DFT results

r2SCAN run on Al5NP4 (I-4), neutral P vacancy, 30-atom cell finished: mean outward shift of the defect site's first shell of neighbours = -0.168 Å, largest shift of a host atom = 0.447 Å
r2SCAN run on TaMnPt2 (P4/mmm), neutral Ta vacancy, 32-atom cell finished: mean outward shift of the defect site's first shell of neighbours = -0.029 Å, largest shift of a host atom = 0.087 Å
r2SCAN run on RuAg2Zn5 (Fmmm), neutral Ru vacancy, 32-atom cell finished: mean outward shift of the defect site's first shell of neighbours = -0.008 Å, largest shift of a host atom = 0.113 Å
r2SCAN run on MgLa12Al3 (P4/mmm), neutral La vacancy (site 4 of 5), 32-atom cell finished: mean outward shift of the defect site's first shell of neighbours = -0.059 Å, largest shift of a host atom = 0.343 Å
r2SCAN run on Ga7AlAs7Sb (R3m), neutral Al-on-As antisite (site 3 of 7), 48-atom cell finished: mean outward shift of the defect site's first shell of neighbours = 0.066 Å, largest shift of a host atom = 0.095 Å
r2SCAN run on Y2Pt3ZnGa4 (P-4m2), neutral Ga vacancy (site 3 of 3), 30-atom cell finished: mean outward shift of the defect site's first shell of neighbours = -0.442 Å, largest shift of a host atom = 0.934 Å
r2SCAN run on VMo3Ga2C2 (P3m1), neutral Ga antisite on the vanadium site, 32-atom cell finished: mean outward shift of the defect site's first shell of neighbours = 0.013 Å, largest shift of a host atom = 0.095 Å
r2SCAN run on Mg4RhPd2Au (R-3m), neutral Au-on-Rh antisite, 32-atom cell finished: mean outward shift of the defect site's first shell of neighbours = 0.059 Å, largest shift of a host atom = 0.067 Å
PBEsol run on Sc3Co2Ga (P4/mmm), neutral Sc antisite on the Ga site, 24-atom cell finished: mean outward shift of the defect site's first shell of neighbours = 0.037 Å, largest shift of a host atom = 0.083 Å
r2SCAN run on Pb8S5Se3 (P-1), neutral Pb antisite on the Se site (site 2 of 2), 32-atom cell finished: mean outward shift of the defect site's first shell of neighbours = 0.045 Å, largest shift of a host atom = 0.078 Å
r2SCAN run on Ni6In2BiSb (P-6m2), neutral Ni vacancy (next to 2 In, 6 Ni and 3 Sb), 30-atom cell finished: mean outward shift of the defect site's first shell of neighbours = -0.066 Å, largest shift of a host atom = 0.179 Å
r2SCAN run on HfV2Ga4 (I4/mmm), neutral Hf vacancy, 28-atom cell finished: mean outward shift of the defect site's first shell of neighbours = -0.357 Å, largest shift of a host atom = 0.357 Å